Calculated properties

## orthorhombic ZrHf4CN4 (No. 44), -0.8% biaxial strain in the (001) plane
LAK results
calculated E_g: 0.00 eV